Relaxed structures from a DFT study of Au on Si's site next to Se on Si's site in Si (Fd-3m)

They can include metastable forms and reference structures, such as a clean host or a free molecule. Learned potentials proposed many of the starting structures, and made any amorphous part.

A periodic cell (AuSeSi254, charge +1, net moment 2 μB), relaxed in r2SCAN:
256
Lattice="-10.8885 10.8885 10.8885 10.8885 -10.8885 10.8885 10.8885 10.8885 -10.8885" pbc="T T T"
Si 9.516 6.802 -6.795
Si 14.943 6.807 -6.808
Si 6.804 9.526 -6.805
Si 12.251 9.499 -6.808
Si 9.526 12.245 -6.81
Si 5.444 5.44 -5.439
Si 10.887 5.443 -5.445
Si 8.159 8.167 -5.439
Si 5.444 10.887 -5.445
Si 4.08 4.077 -4.078
Si 9.526 4.081 -4.082
Si 14.968 4.088 -4.089
Si 6.801 6.804 -4.079
Si 12.245 6.8 -4.079
Si 4.084 9.527 -4.083
Si 9.533 9.524 -4.089
Si 6.807 12.247 -4.085
Si 5.449 2.715 -2.715
Si 10.89 2.722 -2.723
Si 16.333 2.727 -2.727
Si 2.723 5.445 -2.722
Si 8.167 5.446 -2.723
Si 13.611 5.444 -2.721
Si 5.443 8.168 -2.721
Si 10.888 8.167 -2.721
Si 2.724 10.888 -2.722
Si 8.171 10.889 -2.727
Si 5.444 13.608 -2.725
Si 4.055 1.358 -1.359
Si 9.531 1.361 -1.36
Si 14.972 1.364 -1.364
Si 6.805 4.087 -1.36
Si 12.25 4.083 -1.36
Si 4.081 6.808 -1.362
Si 9.527 6.806 -1.361
Si 14.97 6.805 -1.358
Si 1.364 9.529 -1.358
Si 6.808 9.528 -1.364
Si 12.249 9.526 -1.358
Si 4.085 12.248 -1.362
Si 4.105 17.62 -1.435
Au 2.597 18.929 -0.125
Si 10.896 0.002 -0.002
Si 16.332 0.001 -0.002
Si 5.543 0.098 -0.025
Si 2.724 2.74 0.002
Si 8.191 2.747 -0.007
Si 13.613 2.723 -0.001
Si 19.047 2.727 0
Si 0 5.445 0.001
Si 5.446 5.451 -0.002
Si 10.896 5.452 -0.003
Si 2.722 8.168 0
Si 8.167 8.169 -0.001
Si 0 10.888 0.002
Si 5.446 10.888 -0.002
Si 2.718 13.606 -0.004
Si 8.171 13.603 0
Si 5.437 16.32 -0.012
Si 1.363 1.358 1.333
Si 9.542 -1.359 1.363
Si 6.854 1.41 1.395
Si 12.254 1.361 1.36
Si 17.693 1.361 1.36
Si -1.356 4.077 1.358
Si 4.085 4.098 1.363
Si 9.542 4.097 1.365
Si 14.972 4.083 1.361
Si 1.36 6.808 1.359
Si 6.806 6.81 1.36
Si 12.252 6.808 1.363
Si -1.361 9.527 1.362
Si 4.08 9.53 1.358
Si 9.527 9.528 1.361
Si 1.36 12.248 1.363
Si 6.805 12.248 1.36
Si 4.079 14.966 1.357
Si 1.287 17.619 1.383
Se 4.18 -1.264 1.458
Si 10.896 -2.724 2.724
Si 16.333 -2.724 2.724
Si 8.196 0.007 2.729
Si 13.613 -0.006 2.716
Si 19.053 -0.003 2.719
Si 0.007 2.715 2.727
Si 10.896 2.725 2.719
Si 16.333 2.721 2.721
Si 5.451 2.751 2.729
Si -2.717 5.44 2.722
Si 13.613 5.444 2.721
Si 2.72 5.451 2.724
Si 8.17 5.452 2.719
Si 0.001 8.168 2.721
Si 5.438 8.168 2.716
Si 10.889 8.168 2.721
Si -2.723 10.887 2.722
Si 2.72 10.888 2.724
Si 8.165 10.888 2.721
Si -0.003 13.608 2.721
Si 5.441 13.608 2.719
Si 2.71 16.32 2.715
Si -0.013 19.043 2.714
Si 5.543 -2.747 2.82
Si 2.697 0.098 2.82
Si 9.531 -4.082 4.083
Si 14.972 -4.086 4.086
Si 12.254 -1.362 4.084
Si 6.854 -1.327 4.132
Si 4.117 1.41 4.132
Si 9.543 1.371 4.094
Si 14.974 1.351 4.073
Si -4.081 4.082 4.081
Si 1.362 4.087 4.083
Si 6.816 4.099 4.093
Si 12.253 4.083 4.081
Si -1.357 6.805 4.079
Si 4.082 6.81 4.084
Si 9.527 6.809 4.081
Si -4.083 9.526 4.082
Si 1.358 9.528 4.086
Si 6.796 9.529 4.073
Si -1.363 12.247 4.085
Si 4.082 12.248 4.083
Si -4.086 14.97 4.085
Si 1.358 14.96 4.094
Si 6.801 14.97 4.079
Si 5.449 -5.437 5.437
Si 10.89 -5.445 5.444
Si 13.613 -2.723 5.445
Si 0.007 0.005 5.437
Si 10.896 -0.003 5.448
Si -2.722 2.722 5.444
Si 8.17 2.726 5.448
Si 13.61 2.706 5.428
Si -0.001 5.446 5.444
Si 10.887 5.442 5.438
Si 16.332 5.442 5.442
Si 5.442 5.452 5.447
Si -2.717 8.167 5.437
Si 2.721 8.169 5.445
Si 8.15 8.166 5.428
Si 13.606 8.162 5.439
Si -0.005 10.889 5.449
Si 5.443 10.889 5.443
Si 10.886 10.888 5.442
Si -2.723 13.61 5.445
Si 2.722 13.603 5.449
Si 2.724 -2.72 5.462
Si 8.191 -2.729 5.469
Si 5.452 0.007 5.473
Si 2.715 2.747 5.469
Si 9.526 -6.804 6.803
Si 6.805 -4.082 6.809
Si 12.25 -4.083 6.805
Si 4.085 -1.359 6.82
Si 9.541 -1.357 6.819
Si 1.362 1.361 6.809
Si 6.816 1.371 6.821
Si 12.253 1.359 6.805
Si -1.36 4.081 6.803
Si 4.087 4.097 6.819
Si 9.53 4.086 6.808
Si 14.972 4.059 6.781
Si -4.073 6.802 6.794
Si 1.362 6.806 6.805
Si 6.803 6.809 6.805
Si 12.245 6.801 6.796
Si -1.367 9.524 6.81
Si 4.083 9.528 6.805
Si 9.503 9.528 6.781
Si -4.087 12.245 6.804
Si 1.36 12.245 6.81
Si 6.803 12.251 6.803
Si 13.603 5.41 8.132
Si 10.855 8.159 8.132
Si 10.887 -8.167 8.165
Si 8.167 -5.445 8.168
Si 5.446 -2.724 8.173
Si 10.896 -2.725 8.174
Si 2.72 0.002 8.173
Si 8.17 -0.003 8.174
Si -0.001 2.722 8.168
Si 5.442 2.725 8.174
Si 10.887 2.716 8.165
Si -2.723 5.443 8.165
Si 8.16 5.442 8.164
Si 2.72 5.452 8.174
Si -5.452 8.154 8.153
Si 0.001 8.167 8.166
Si 5.443 8.168 8.166
Si -2.729 10.894 8.173
Si 2.724 10.887 8.168
Si 8.164 10.888 8.164
Si 9.516 -9.517 9.524
Si 6.801 -6.801 9.527
Si 12.245 -6.801 9.522
Si 9.527 -4.083 9.528
Si 6.806 -1.362 9.532
Si -1.357 1.356 9.527
Si 4.082 1.361 9.532
Si 9.527 1.359 9.531
Si -4.073 4.072 9.524
Si 1.362 4.082 9.528
Si 6.803 4.083 9.531
Si 12.245 4.075 9.523
Si -1.356 6.8 9.522
Si 4.085 6.808 9.53
Si 9.519 6.801 9.523
Si -4.086 9.499 9.529
Si 1.364 9.526 9.527
Si 6.804 9.529 9.526
Si 12.175 9.549 9.453
Si 5.443 -5.443 10.89
Si 2.722 -2.722 10.89
Si 8.167 -2.723 10.891
Si 0.001 -0.001 10.89
Si 5.438 -0.006 10.89
Si 2.721 2.723 10.891
Si 8.15 2.706 10.888
Si 0.001 5.444 10.889
Si 5.443 5.444 10.89
Si 10.854 5.41 10.881
Si -2.704 8.169 10.891
Si 2.724 8.166 10.889
Si 8.162 8.162 10.884
Si 10.875 10.881 10.876
Si 1.358 1.364 12.25
Si -1.367 4.088 12.246
Si -4.086 6.807 12.221
Si 1.364 6.805 12.248
Si 4.085 9.525 12.247
Si 9.522 9.523 12.245
Si 6.808 -4.086 12.25
Si 4.08 -1.364 12.252
Si 6.796 1.351 12.251
Si 4.083 4.083 12.25
Si 9.503 4.059 12.25
Si 6.804 6.804 12.251
Si 5.446 -2.724 13.61
Si 2.72 0.001 13.61
Si -0.005 2.727 13.611
Si 5.443 2.721 13.611
Si 2.724 5.446 13.609
Si 8.164 5.442 13.61
Si -2.73 5.451 13.616
Si 4.085 -4.084 14.97
Si 1.36 -1.36 14.97
Si -1.363 1.363 14.969
Si 4.082 1.361 14.97
Si 1.36 4.088 14.967
Si 5.441 -0.003 16.33
Si -2.723 2.723 16.332
Si 2.722 2.727 16.325
Si 4.079 -1.365 17.688
Si 1.358 1.371 17.683
Si 2.71 -0.008 19.042

A periodic cell (AuSeSi254, charge +1), relaxed in r2SCAN:
256
Lattice="-10.8885 10.8885 10.8885 10.8885 -10.8885 10.8885 10.8885 10.8885 -10.8885" pbc="T T T"
Si 10.876 10.891 -10.866
Si 9.52 9.528 -9.516
Si 10.904 8.183 -8.164
Si 9.553 6.831 -6.807
Si 9.52 12.252 -6.805
Si 8.161 8.161 -5.448
Si 13.611 8.163 -5.45
Si 10.883 10.889 -5.45
Si 8.161 13.614 -5.445
Si 6.8 6.796 -4.087
Si 12.249 6.798 -4.093
Si 4.08 9.523 -4.082
Si 9.518 9.527 -4.094
Si 6.795 12.252 -4.091
Si 4.085 14.973 -4.083
Si 4.105 4.094 -4.037
Si 5.455 2.737 -2.672
Si 16.331 2.723 -2.719
Si 8.162 5.44 -2.722
Si 13.605 5.431 -2.736
Si 2.726 5.456 -2.695
Si 5.442 8.16 -2.725
Si 10.876 8.155 -2.743
Si 2.721 10.885 -2.722
Si 8.152 10.884 -2.737
Si 5.444 13.611 -2.72
Si 2.728 16.339 -2.725
Si 12.249 4.077 -1.366
Si 9.523 6.802 -1.366
Si 14.979 6.785 -1.389
Si 1.359 9.524 -1.36
Si 6.797 9.527 -1.367
Si 12.241 9.521 -1.402
Si 4.081 12.25 -1.363
Si 9.505 12.258 -1.389
Si 4.083 1.363 -1.335
Si 9.536 1.365 -1.345
Si 20.394 1.359 -1.33
Si 1.36 4.084 -1.348
Si 6.816 4.095 -1.33
Si 4.086 6.816 -1.343
Si 4.08 17.682 -1.338
Si 1.346 20.402 -1.319
Si 13.576 8.126 -0.055
Si 10.845 10.855 -0.056
Si 5.446 -0.002 0.016
Si 10.894 -0.004 0.008
Si 2.717 2.725 0.017
Si 8.172 2.72 0.015
Si 13.609 2.719 -0.001
Si 19.038 2.726 0.019
Si -0.005 5.449 0.008
Si 10.879 5.432 -0.01
Si 5.441 5.45 0.016
Si 2.718 8.173 0.01
Si 8.152 8.158 -0.01
Si 5.44 10.888 -0.003
Si 2.721 13.612 -0.004
Si 0.008 16.336 -0.005
Si 5.447 16.322 0.013
Si 2.724 19.045 0.022
Si 4.088 -1.365 1.373
Si 1.355 1.366 1.373
Si 6.809 1.358 1.372
Si 12.254 1.358 1.365
Si 17.683 1.358 1.369
Si 4.079 4.087 1.372
Si 9.531 4.079 1.37
Si 14.972 4.08 1.357
Si 1.353 6.812 1.367
Si 6.8 6.809 1.37
Si 12.244 6.784 1.351
Si 4.08 9.534 1.366
Si 9.503 9.524 1.351
Si 1.357 12.251 1.357
Si 6.8 12.251 1.356
Si 4.08 14.965 1.366
Si 1.361 17.688 1.372
Si 2.728 0.007 2.726
Si 8.173 -0.007 2.726
Si 13.613 -0.005 2.722
Si 19.046 -0.001 2.729
Si -0.011 2.731 2.728
Si 5.444 2.722 2.726
Si 10.893 2.718 2.726
Si 16.328 2.722 2.725
Si 8.156 5.435 2.721
Si 13.609 5.437 2.718
Si 2.715 5.451 2.727
Si 10.844 8.125 2.689
Si -0.012 8.178 2.724
Si 5.439 8.171 2.726
Si 2.717 10.892 2.723
Si 8.156 10.888 2.718
Si -0.004 13.613 2.716
Si 5.443 13.609 2.723
Si 2.721 16.326 2.728
Si -2.68 16.374 2.714
Si -4.037 15.015 4.042
Si 1.37 -1.35 4.084
Si 6.82 -1.376 4.084
Si 12.253 -1.369 4.084
Si 17.687 -1.366 4.084
Si 4.086 1.364 4.085
Si 9.532 1.356 4.085
Si 14.972 1.358 4.08
Si 1.345 4.099 4.085
Si 6.801 4.079 4.087
Si 12.253 4.079 4.084
Si -1.395 6.842 4.085
Si 4.078 6.81 4.085
Si 9.507 6.787 4.089
Si 14.965 6.797 4.082
Si 12.157 9.439 4.107
Si 1.354 9.532 4.085
Si 6.799 9.531 4.085
Si 9.515 12.244 4.083
Si -1.367 12.259 4.085
Si 4.079 12.251 4.081
Si 1.357 14.966 4.084
Si 4.085 17.688 4.083
Si 8.188 -2.745 5.443
Si 13.615 -2.731 5.442
Si 5.452 -0.006 5.439
Si 10.892 -0.005 5.444
Si 16.327 -0.005 5.443
Si 2.715 2.731 5.439
Si 8.17 2.721 5.441
Si 13.62 2.721 5.44
Si -5.443 5.447 5.448
Si 5.442 5.448 5.441
Si 10.891 5.442 5.439
Si -0.023 5.467 5.443
Si -2.773 8.219 5.445
Si 2.716 8.17 5.445
Si 8.161 8.169 5.44
Si -0.007 10.894 5.442
Si 5.441 10.898 5.441
Si -2.733 13.624 5.433
Si 2.717 13.606 5.443
Si -5.435 16.315 5.433
Si -0.004 16.33 5.44
Si 5.446 16.328 5.443
Si -5.512 10.938 5.597
Si 6.812 -4.09 6.801
Si 12.262 -4.095 6.807
Si 4.086 -1.366 6.793
Si 9.53 -1.369 6.805
Si 1.354 1.365 6.793
Si 6.809 1.358 6.799
Si 12.263 1.357 6.793
Si -1.369 4.092 6.801
Si 4.079 4.087 6.799
Si 9.532 4.082 6.799
Si -4.094 6.82 6.807
Si 1.352 6.809 6.806
Si 6.803 6.81 6.799
Si 12.241 6.811 6.804
Si -1.374 9.542 6.806
Si 4.079 9.539 6.796
Si 9.528 9.518 6.805
Si 1.357 12.247 6.807
Si -4.073 12.282 6.847
Si 6.804 12.252 6.807
Si -1.367 14.969 6.803
Si 4.084 14.963 6.798
Si -6.832 9.516 6.87
Si 2.72 0 8.143
Si 10.911 2.724 8.143
Si 5.444 8.185 8.147
Si 10.856 -8.166 8.213
Si 8.17 -5.445 8.167
Si 5.447 -2.724 8.155
Si 10.891 -2.73 8.165
Si 8.168 0 8.163
Si -0.003 2.726 8.156
Si 5.451 2.73 8.151
Si 2.722 5.446 8.164
Si -2.725 5.452 8.166
Si 8.173 5.451 8.151
Si -5.447 8.149 8.201
Si -0.009 8.17 8.165
Si 10.889 8.169 8.175
Si -8.187 10.873 8.23
Si -2.714 10.895 8.189
Si 2.719 10.887 8.168
Si 8.169 10.894 8.165
Si -0.005 13.609 8.164
Si 6.806 -6.804 9.53
Si 9.526 -4.082 9.53
Si 6.799 -1.366 9.524
Si 4.082 1.361 9.496
Si 9.559 1.362 9.492
Si -4.083 4.087 9.528
Si 1.357 4.077 9.526
Si 6.816 4.093 9.506
Si 12.253 4.087 9.519
Si -1.361 6.806 9.529
Si 4.084 6.83 9.499
Si 9.526 6.805 9.527
Si -4.084 9.531 9.538
Si 1.358 9.524 9.53
Si 6.807 9.53 9.521
Si 4.082 12.247 9.527
Si 8.212 2.733 10.83
Si 5.454 5.479 10.84
Si 5.441 -5.44 10.89
Si 8.164 -2.714 10.89
Si 5.448 0.035 10.876
Si 10.884 0.002 10.886
Si -2.72 2.72 10.889
Si 2.757 2.725 10.879
Si 0.008 5.442 10.891
Si -2.719 8.164 10.894
Si 2.723 8.159 10.888
Si 8.168 8.173 10.884
Si 5.443 10.887 10.887
Si 4.101 -1.442 12.143
Si 1.277 1.379 12.143
Si 6.791 -4.062 12.248
Si 6.86 1.396 12.184
Si -1.341 4.069 12.248
Si 4.124 4.12 12.201
Si 9.534 4.09 12.239
Si 6.812 6.81 12.24
Si 4.083 9.522 12.247
Si 9.515 -6.794 12.256
Si 9.513 -1.348 12.257
Si -4.073 6.796 12.254
Si 1.376 6.785 12.26
Si -1.354 9.519 12.255
Se 2.637 -0.082 13.529
Si 5.572 2.821 13.484
Si 8.151 -5.426 13.616
Si 5.425 -2.698 13.636
Si 8.146 0.031 13.607
Si 0.021 2.703 13.638
Si -2.706 5.43 13.615
Si 2.754 5.416 13.612
Si -5.436 8.157 13.616
Si 0.012 8.152 13.612
Si 5.445 8.161 13.605
Si 6.8 -6.801 14.971
Si 6.72 -1.256 14.984
Au 4.292 1.6 15.031
Si 1.462 3.995 14.991
Si -4.081 4.08 14.97
Si -1.326 6.771 14.974
Si 4.092 6.797 14.974
Si 2.74 -2.72 16.338
Si -0.004 0.019 16.341
Si -2.723 2.724 16.338
Si 0.049 5.394 16.336
Si 2.75 2.647 16.511
Si -1.352 4.074 17.698
Si 1.326 1.338 17.776

A periodic cell (AuSeSi254, charge +1, net moment 2 μB), relaxed in HSE06:
256
Lattice="-10.8781 10.8781 10.8781 10.8781 -10.8781 10.8781 10.8781 10.8781 -10.8781" pbc="T T T"
Si 9.508 6.796 -6.789
Si 14.928 6.801 -6.802
Si 6.798 9.517 -6.799
Si 12.24 9.489 -6.803
Si 9.516 12.233 -6.802
Si 5.439 5.434 -5.434
Si 8.151 8.159 -5.434
Si 5.439 10.877 -5.44
Si 4.076 4.073 -4.074
Si 9.517 4.078 -4.079
Si 14.955 4.085 -4.085
Si 6.794 6.798 -4.075
Si 12.233 6.794 -4.074
Si 4.08 9.518 -4.08
Si 9.524 9.515 -4.085
Si 6.801 12.236 -4.081
Si 5.444 2.711 -2.713
Si 10.879 2.72 -2.721
Si 16.317 2.725 -2.724
Si 2.72 5.441 -2.721
Si 8.159 5.44 -2.721
Si 13.599 5.439 -2.718
Si 5.438 8.16 -2.718
Si 10.878 8.16 -2.718
Si 2.722 10.877 -2.72
Si 8.164 10.878 -2.724
Si 5.438 13.595 -2.722
Si 4.05 1.357 -1.358
Si 9.521 1.359 -1.359
Si 14.957 1.363 -1.363
Si 6.798 4.083 -1.359
Si 12.238 4.079 -1.359
Si 4.077 6.802 -1.361
Si 9.518 6.799 -1.359
Si 14.956 6.798 -1.356
Si 1.363 9.52 -1.357
Si 6.802 9.519 -1.363
Si 12.237 9.517 -1.357
Si 4.081 12.236 -1.361
Si 4.1 17.6 -1.437
Au 2.615 18.931 -0.104
Si 10.885 0.002 -0.003
Si 16.316 0.002 -0.002
Si 5.538 0.099 -0.024
Si 2.721 2.738 0.002
Si 8.183 2.744 -0.007
Si 13.6 2.721 -0.001
Si 19.029 2.724 0.001
Si -0.001 5.44 0.001
Si 5.441 5.447 -0.003
Si 10.886 5.447 -0.002
Si 2.72 8.16 0
Si 8.16 8.161 -0.001
Si 0.001 10.877 0.002
Si 5.441 10.878 -0.002
Si 2.715 13.592 -0.005
Si 8.163 13.59 0.001
Si 5.431 16.303 -0.012
Si 1.362 1.357 1.331
Si 9.533 -1.358 1.361
Si 6.849 1.41 1.395
Si 12.242 1.36 1.358
Si 17.675 1.36 1.359
Si -1.354 4.073 1.357
Si 4.081 4.094 1.361
Si 9.532 4.094 1.363
Si 14.958 4.079 1.36
Si 1.359 6.802 1.358
Si 6.799 6.804 1.359
Si 12.241 6.802 1.362
Si -1.36 9.519 1.36
Si 4.077 9.521 1.357
Si 9.518 9.519 1.36
Si 1.359 12.236 1.361
Si 6.799 12.236 1.359
Si 4.075 14.951 1.355
Si 1.283 17.6 1.381
Se 4.186 -1.253 1.466
Si 10.885 -2.722 2.721
Si 16.317 -2.722 2.721
Si 8.188 0.007 2.726
Si 13.599 -0.006 2.713
Si 19.034 -0.003 2.717
Si 0.007 2.711 2.725
Si 5.446 2.749 2.726
Si 10.886 2.723 2.716
Si 16.317 2.718 2.719
Si -2.714 5.434 2.72
Si 2.717 5.446 2.721
Si 8.162 5.447 2.717
Si 13.6 5.439 2.719
Si 0.001 8.16 2.718
Si 5.433 8.161 2.714
Si 10.879 8.161 2.719
Si -2.72 10.877 2.719
Si 2.717 10.878 2.721
Si 8.158 10.878 2.719
Si -0.002 13.596 2.718
Si 5.437 13.595 2.717
Si 2.708 16.303 2.711
Si -0.014 19.025 2.711
Si 5.536 -2.743 2.817
Si 2.696 0.097 2.817
Si 9.521 -4.078 4.078
Si 14.958 -4.083 4.082
Si 12.242 -1.361 4.079
Si 6.849 -1.326 4.129
Si 14.959 1.35 4.07
Si 4.114 1.41 4.13
Si 9.534 1.37 4.089
Si -4.077 4.077 4.077
Si 1.361 4.083 4.078
Si 6.809 4.095 4.089
Si 12.241 4.079 4.077
Si -1.355 6.798 4.075
Si 4.078 6.804 4.079
Si 9.518 6.803 4.077
Si -4.079 9.517 4.078
Si 1.357 9.519 4.082
Si 6.789 9.52 4.07
Si -1.361 12.236 4.081
Si 4.078 12.237 4.079
Si 1.357 14.947 4.089
Si -4.081 14.956 4.081
Si 6.795 14.956 4.076
Si 5.443 -5.432 5.43
Si 10.879 -5.44 5.439
Si 13.6 -2.721 5.44
Si 0.007 0.004 5.43
Si 10.885 -0.003 5.442
Si -2.719 2.719 5.439
Si 8.162 2.723 5.442
Si 13.597 2.703 5.423
Si -0.001 5.44 5.439
Si 5.436 5.447 5.442
Si 10.875 5.436 5.432
Si 16.316 5.436 5.437
Si -2.715 8.159 5.432
Si 2.718 8.161 5.44
Si 8.143 8.158 5.424
Si 13.594 8.155 5.434
Si -0.005 10.878 5.444
Si 5.438 10.878 5.438
Si 10.876 10.877 5.437
Si -2.72 13.597 5.439
Si 2.72 13.59 5.444
Si -0.001 16.316 5.438
Si 2.722 -2.717 5.457
Si 8.183 -2.727 5.464
Si 5.446 0.007 5.469
Si 2.712 2.744 5.464
Si 9.517 -6.797 6.797
Si 6.798 -4.078 6.802
Si 12.238 -4.079 6.797
Si 4.081 -1.358 6.814
Si 9.532 -1.356 6.813
Si 1.361 1.359 6.802
Si 6.809 1.37 6.814
Si 12.241 1.357 6.799
Si -1.358 4.077 6.797
Si 4.083 4.094 6.813
Si 9.521 4.082 6.801
Si 14.958 4.055 6.775
Si -4.069 6.796 6.788
Si 1.361 6.799 6.798
Si 6.796 6.803 6.799
Si 12.233 6.794 6.788
Si -1.366 9.515 6.804
Si 4.079 9.519 6.798
Si 9.495 9.519 6.775
Si -4.083 12.234 6.797
Si 1.359 12.233 6.803
Si 6.797 12.24 6.797
Si 13.587 5.404 8.123
Si -5.447 8.147 8.145
Si 10.843 8.148 8.123
Si 10.877 -8.159 8.157
Si 8.159 -5.44 8.16
Si 5.441 -2.722 8.166
Si 10.886 -2.722 8.167
Si 2.717 0.002 8.166
Si 8.162 -0.003 8.166
Si -0.001 2.719 8.16
Si 5.436 2.723 8.166
Si 10.876 2.712 8.156
Si -2.72 5.437 8.157
Si 2.717 5.447 8.167
Si 8.151 5.437 8.156
Si 0.002 8.159 8.157
Si 5.438 8.161 8.159
Si -2.728 10.882 8.165
Si 2.721 10.877 8.16
Si 8.156 10.878 8.156
Si 12.162 9.539 9.442
Si 9.508 -9.508 9.516
Si 6.795 -6.795 9.518
Si 12.233 -6.793 9.513
Si 9.517 -4.079 9.519
Si 6.799 -1.361 9.523
Si -1.356 1.355 9.518
Si 4.078 1.36 9.523
Si 9.518 1.357 9.521
Si -4.069 4.068 9.516
Si 1.36 4.078 9.519
Si 6.796 4.079 9.521
Si 12.232 4.069 9.513
Si -1.354 6.793 9.513
Si 4.081 6.802 9.521
Si 9.508 6.794 9.514
Si -4.082 9.489 9.52
Si 1.362 9.516 9.517
Si 6.797 9.52 9.518
Si 5.438 -5.438 10.88
Si 2.72 -2.72 10.88
Si 8.16 -2.721 10.88
Si 0.001 -0.001 10.881
Si 5.433 -0.006 10.88
Si 2.718 2.721 10.881
Si 8.142 2.703 10.877
Si 0.001 5.438 10.879
Si 5.438 5.44 10.88
Si 10.842 5.403 10.868
Si -2.701 8.161 10.879
Si 2.721 8.159 10.878
Si 8.153 8.155 10.874
Si 10.864 10.87 10.867
Si 6.802 -4.082 12.238
Si 4.076 -1.363 12.24
Si 6.789 1.35 12.24
Si 1.357 1.363 12.239
Si -1.366 4.085 12.235
Si 4.08 4.079 12.239
Si 9.494 4.055 12.238
Si -4.083 6.801 12.208
Si 1.362 6.798 12.236
Si 6.797 6.798 12.239
Si 4.081 9.516 12.235
Si 9.512 9.514 12.234
Si 5.441 -2.722 13.597
Si 2.717 0.002 13.597
Si -0.005 2.725 13.598
Si 5.438 2.719 13.598
Si -2.729 5.446 13.602
Si 2.721 5.44 13.596
Si 8.157 5.437 13.597
Si 4.081 -4.08 14.956
Si 1.359 -1.358 14.956
Si -1.361 1.362 14.956
Si 4.078 1.36 14.956
Si 1.359 4.084 14.953
Si 5.436 -0.003 16.314
Si -2.72 2.72 16.317
Si 2.72 2.724 16.31
Si 4.075 -1.364 17.67
Si 1.357 1.37 17.667
Si 2.708 -0.009 19.023
